Formula  Space group  Theory  Volume [Å³ per atom]
Br₄MnORu  P2/m  r2SCAN+U+rVV10  24